Calculated properties

Crystal & Space group & System & Functional & Work function [eV] \\
\hline
Mn2NbSb & I4/mmm, #139 & (211) surface plane & r2SCAN & 4.3 \\